Computed values

Task: estimate the derived from HSE06 and from an estimate of the branch point (r²SCAN) result for Sn2GeN4 (Fd-3m).
Answer: shifted branch-point energy relative to the conduction band minimum -0.05 eV

Task: estimate the derived from HSE06 and from an estimate of the branch point (r²SCAN) result for BiMg2InO6 (R3).
Answer: shifted branch-point energy relative to the conduction band minimum 1.060 eV

Q: What does derived from HSE06 and from an estimate of the branch point (r²SCAN) give for In4GaN5 (P21)?
A: The shifted branch-point energy relative to the conduction band minimum is 0.71 eV.